Calculated properties

Formula, Space group, System, Functional, Remark, Result
SnGe, Pmna, +2% uniaxial strain along [010], r²SCAN, without LO-TO splitting, highest zone-center phonon 261 cm-1
SSeTe2Zn4, R3m, -, Stillinger-Weber (force field), -, elastic constant C44 27.25 GPa; Poisson's ratio (Hill average) 0.325; longitudinal speed of sound in a polycrystal 5.008 km/s; transverse speed of sound in a polycrystal 2.552 km/s; elastic Debye temperature 291.5 K
Al3CoNiRu, P4mm, "(001) biaxial strain, ε = -2%", r²SCAN, -, lattice constant a 2.870 Å; lattice constant c 8.643 Å; density 6.990 g/cm³; mean distance to the nearest neighbour 2.475 Å; shortest distance from Al to its first shell of neighbours 2.441 Å; longest distance from Al to its first shell of neighbours 2.981 Å
LiRhSiTi, F-43m, -, rSCAN, doubtful, hole mass (harmonic mean over directions) 0.966 m_e
Ga4SSe7, P1, -, GGA-PBEsol, -, volume 24 Å³/atom
Al3CuTi2, R-3m, -, MACE-MPA-0 (machine-learned potential), -, formation energy -0.4 eV/atom
4H-Ge, P63/mmc, -0.8% uniaxial strain along [11-20], DFT-LDA, -, lowest optical phonon at the zone centre (negative if imaginary) 46.89 cm⁻¹
Mg2O4Pd, Cmmm, -, DFT-LDA, without LO-TO splitting, highest zone-center phonon 615 cm-1
Co2CrMnTa2, C2/m, -, GGA-PBEsol, -, volume 13 Å³/atom
Cl5Cs4Tl, I4, +1.2% [100] uniaxial strain, r²SCAN, -, lowest optical phonon at the zone centre (negative if imaginary) 32.80 cm⁻¹; mean electronic relative permittivity 2.551; long-wavelength refractive index (mean over directions) 1.597
GeO8Si3, C2, -, PET-OMAD-S (machine-learned potential), -, volume 15 Å³/atom
O7P4Pd2S5, P1, -, HSE, -, volume 17 Å³/atom
S3SeSnTa, P3m1, -, revTPSS, doubtful: it includes the strain energy of another functional's geometry, formation energy -0.5 eV/atom
Ag2ZnBr4, I-4, -, HSE, -, volume 31 Å³/atom
trimanganese silicide (Mn3Si), Fm-3m, -2.4% [001] uniaxial strain, GGA-PBEsol, doubtful; without LO-TO splitting, highest zone-center phonon 372 cm-1
CuPd2Sn, Fm-3m, -, HSE, -, theoretical band gap 0.0 eV